Computed values

PBEsol predicts that ordered Ge₀.₄Si₀.₆ (Cm) has a formation energy per atom of 0.0 eV/atom.